PbSnTe2 [R3m] by DFT-LDA => volume 32 Å³ per atom